crystal  case  theory  remark  ¹⁷O quadrupole coupling constant (C_Q) [MHz]
InGaZnO₄ with an amorphous structure  O atom (bonded to 2 In and 2 Zn; 2.82 Å from the defect) at an O vacancy (charge 0; the missing O was bonded to 3 In and 1 Ga; nearest metals Ga at 1.4 Å, In at 1.9 Å, In at 2.2 Å, In at 2.6 Å and Ga at 3.4 Å)  LAK on r²SCAN geometries  such values missed their lab check; a learned potential made the glass  3.16